First-principles data

When a Ga atom (neighbours O at 1.84, 1.85 and 1.97 Å; H at 1.56 Å; nearest metal Zn at 3.06 Å; 1.56 Å from the defect) at interstitial H (charge -1; as H on metal; nearest metals Ga at 1.6 Å, Ga at 2.0 Å, Ga at 2.5 Å, Ga at 3.1 Å and Zn at 3.4 Å) in a-GaZnO (Ga:Zn = 2:1) is calculated with HSE06 on r2SCAN geometries (remark: such values missed their lab check; a learned potential made the glass; usually not the lowest form at this charge; the sign means little, as η is near 1), the ⁷¹Ga quadrupolar coupling constant C_Q is 18.9 MHz and the quadrupolar asymmetry parameter ηQ is 0.93.
We ran LAK on r2SCAN geometries on a Ga atom (bonded to 5 O; 2.40 Å from the defect) at an O vacancy holding two H (charge +2; as one H on metal and a hydroxyl; the missing O was bonded to 3 Ga; nearest metals Ga at 1.9 Å, Ga at 1.9 Å, Ga at 3.1 Å, Ga at 3.8 Å and Ga at 3.9 Å) in a-InGaO (In:Ga = 1:5) (remark: such values missed their lab check; a learned potential made the glass) and found that its ⁷¹Ga quadrupolar coupling constant C_Q is -20.2 MHz.
When a Ga atom (bonded to 4 O; 2.66 Å from the defect) (the lower in coupling of 2 such) at an O vacancy with two H 2.7 and 4.2 Å away (charge +2; as one H on metal and a hydroxyl; the missing O was bonded to 3 Ga; the metals nearest to the vacant site are Ga at 2.0 Å, Ga at 2.1 Å, Ga at 2.4 Å, Ga at 2.8 Å and Ga at 3.4 Å) in a-GaZnO (Ga:Zn = 5:1) is calculated with LAK on r2SCAN geometries (remark: such values missed their lab check; a learned potential made the glass), the ⁷¹Ga quadrupolar coupling constant C_Q is 19.3 MHz.
When a Ga atom (bonded to 6 O; to 5 O without the defect; 3.99 Å from the defect) at an O vacancy (charge 0; the missing O was bonded to 1 In and 2 Zn; nearest metals Zn at 1.8 Å, In at 1.8 Å, Zn at 1.8 Å, In at 3.4 Å and In at 3.4 Å) in amorphous InGaZnO_x (In/Ga/Zn molar ratio 1/3/2) is calculated with HSE06 on r2SCAN geometries (remark: such values missed their lab check; a learned potential made the glass), the ⁷¹Ga quadrupolar coupling constant C_Q is -21.9 MHz.
We ran HSE06 on r2SCAN geometries on a Ga atom (bonded to 4 O at 1.80 to 1.92 Å) in amorphous In-Ga-Zn oxide (In:Ga:Zn = 1:2:1) (defect-free, quenched sample 7) (remark: such values missed their lab check; a learned potential made the glass; the sign means little, as η is near 1) and found that its ⁷¹Ga quadrupolar coupling constant C_Q is -19.2 MHz.
When a Ga atom (bonded to 5 O at 1.83 to 1.99 Å) in a-InGaO (In:Ga = 1:2) (no defects, quench #6) is calculated with HSE06 on r2SCAN geometries (remark: such values missed their lab check; a learned potential made the glass; the sign means little, as η is near 1), the ⁷¹Ga quadrupolar coupling constant C_Q is 14.9 MHz.
We ran r²SCAN on a Ga atom (bonded to 4 O; 3.23 Å from the defect) at interstitial H (charge -1; as H on metal; nearest metals In at 1.8 Å, Zn at 2.5 Å, Ga at 2.9 Å, In at 3.1 Å and Ga at 3.1 Å) in amorphous InGaZnO₄ generated with a cooling rate of 3 K/ps (remark: such values missed their lab check; a learned potential made the glass; usually not the lowest form at this charge; includes a lasting rearrangement of the glass) and found that its ⁷¹Ga quadrupolar coupling constant C_Q is -13.2 MHz and its quadrupolar asymmetry parameter ηQ is 0.33.
We ran r²SCAN on a Ga atom (bonded to 5 O; 3.82 Å from the defect) at interstitial H (charge -1; as a hydroxyl; nearest metals Ga at 2.4 Å, Ga at 2.4 Å, Ga at 2.5 Å, Ga at 3.0 Å and Ga at 3.2 Å) in am-Ga₂O₃ (remark: such values missed their lab check; a learned potential made the glass; metals trap two of the electrons) and found that its ⁷¹Ga quadrupolar coupling constant C_Q is 21.7 MHz and its quadrupolar asymmetry parameter ηQ is 0.82.
We ran r²SCAN on a Ga atom (neighbours O at 1.81, 1.82 and 1.87 Å; H at 1.67 Å; nearest metal Ga at 3.01 Å; 1.67 Å from the defect) at interstitial H (charge -1; as H on metal; nearest metals Ga at 1.7 Å, In at 1.8 Å, Ga at 2.7 Å, In at 3.1 Å and Ga at 3.3 Å) in a-InGaO (In:Ga = 1:1) (remark: such values missed their lab check; a learned potential made the glass; usually not the lowest form at this charge; includes a lasting rearrangement of the glass) and found that its ⁷¹Ga quadrupolar coupling constant C_Q is 29.7 MHz and its quadrupolar asymmetry parameter ηQ is 0.78.
When a Ga atom (neighbours O at 1.83, 1.83, 1.86 and 1.92 Å; nearest metal Zn at 2.90 Å; 2.47 Å from the defect) at interstitial H (charge +1; as a hydroxyl; nearest metals Ga at 2.5 Å, In at 2.6 Å, Ga at 2.6 Å, In at 2.7 Å and In at 2.8 Å) in amorphous InGaZnO_x (In/Ga/Zn molar ratio 3/2/1) is calculated with r²SCAN (remark: such values missed their lab check; a learned potential made the glass), the ⁷¹Ga quadrupolar coupling constant C_Q is 20.2 MHz and the quadrupolar asymmetry parameter ηQ is 0.50.
We ran HSE06 on r2SCAN geometries on a Ga atom (bonded to 4 O and 1 H; to 5 O without the defect; 2.06 Å from the defect) at an O vacancy holding one H (charge +1; as H on metal; the missing O was bonded to 1 Ga and 3 Zn; nearest metals Zn at 1.7 Å, Zn at 2.0 Å, Ga at 2.1 Å, Zn at 2.9 Å and Ga at 3.4 Å) in a-GaZnO (Ga:Zn = 1:1) (remark: such values missed their lab check; a learned potential made the glass) and found that its ⁷¹Ga quadrupolar coupling constant C_Q is 29.3 MHz.
When a Ga atom (bonded to 4 O; 3.98 Å from the defect) at interstitial H (charge -1; as H on metal; nearest metals Zn at 1.6 Å, Ga at 1.8 Å, Ga at 2.4 Å, Ga at 2.8 Å and Ga at 2.9 Å) in amorphous InGaZnO_x (In/Ga/Zn molar ratio 1/4/1) is calculated with r²SCAN (remark: such values missed their lab check; a learned potential made the glass; usually not the lowest form at this charge; includes a lasting rearrangement of the glass), the ⁷¹Ga quadrupolar coupling constant C_Q is -6.8 MHz and the quadrupolar asymmetry parameter ηQ is 0.47.
We ran LAK on r2SCAN geometries on a Ga atom (bonded to 5 O; 3.38 Å from the defect) at interstitial H (charge -1; as a hydroxyl; nearest metals In at 2.1 Å, In at 2.4 Å, In at 2.4 Å, In at 2.7 Å and In at 2.8 Å) in a-InGaO (In:Ga = 2:1) (remark: such values missed their lab check; a learned potential made the glass; the structure isn't a minimum in HSE06; it may ionize in a larger cell; metals trap two of the electrons, and in HSE06 such forms are almost never as stable as charge +1) and found that its ⁷¹Ga quadrupolar coupling constant C_Q is -18.0 MHz.
When a Ga atom (bonded to 4 O; 3.98 Å from the defect) at interstitial H (charge -1; as H on metal; nearest metals In at 1.7 Å, Zn at 2.7 Å, Zn at 2.9 Å, Ga at 3.3 Å and Ga at 3.8 Å) in amorphous InGaZnO_x (In/Ga/Zn molar ratio 2/3/1) is calculated with HSE06 on r2SCAN geometries (remark: such values missed their lab check; a learned potential made the glass; usually not the lowest form at this charge; includes a lasting rearrangement of the glass), the ⁷¹Ga quadrupolar coupling constant C_Q is -9.4 MHz.
When a Ga atom (bonded to 4 O; 2.96 Å from the defect) at interstitial H (charge -1; as H on metal; nearest metals Zn at 1.6 Å, Zn at 1.7 Å, Zn at 2.8 Å, Zn at 2.8 Å and Ga at 3.0 Å) in amorphous InGaZnO_x (In/Ga/Zn molar ratio 2/1/3) is calculated with LAK on r2SCAN geometries (remark: such values missed their lab check; a learned potential made the glass; usually not the lowest form at this charge), the ⁷¹Ga quadrupolar coupling constant C_Q is 18.5 MHz.
We ran r²SCAN on a Ga atom (bonded to 5 O at 1.83 to 2.09 Å) in amorphous InGaZnO_x (In/Ga/Zn molar ratio 2/1/2) (no defects, quench #7) (remark: such values missed their lab check; a learned potential made the glass) and found that its ⁷¹Ga quadrupolar coupling constant C_Q is -18.4 MHz and its quadrupolar asymmetry parameter ηQ is 0.71.
When a Ga atom (neighbours O at 1.86, 1.90, 1.94, 2.05 and 2.07 Å; nearest metal Ga at 2.77 Å; 2.53 Å from the defect) at interstitial H (charge +1; as a hydroxyl; nearest metals Ga at 2.5 Å, In at 2.6 Å, In at 2.7 Å, Ga at 2.9 Å and Zn at 3.0 Å) in amorphous In-Ga-Zn oxide (In:Ga:Zn = 1:1:2) is calculated with r²SCAN (remark: such values missed their lab check; a learned potential made the glass), the ⁷¹Ga quadrupolar coupling constant C_Q is 13.0 MHz and the quadrupolar asymmetry parameter ηQ is 0.73.
When a Ga atom (bonded to 4 O at 1.84 to 1.91 Å) in a-GaZnO (Ga:Zn = 1:2) (no defects, quench #6) is calculated with HSE06 on r2SCAN geometries (remark: such values missed their lab check; a learned potential made the glass), the ⁷¹Ga quadrupolar coupling constant C_Q is 15.4 MHz.
We ran r²SCAN on a Ga atom (bonded to 4 O at 1.83 to 1.99 Å) in amorphous InGaZnO_x (In/Ga/Zn molar ratio 3/1/1) (no defects, quench #7) (remark: such values missed their lab check; a learned potential made the glass) and found that its ⁷¹Ga quadrupolar coupling constant C_Q is 20.5 MHz and its quadrupolar asymmetry parameter ηQ is 0.34.